Within r2SCAN, Ni4Ta2O9 (No. 60) is found to have a formation energy per atom of -2.07 eV atom⁻¹.
Within r2SCANh, wurtzite-derived Mg2SbN3 (No. 36) is found to have a net spin moment of 0.00 Bohr magnetons per atom.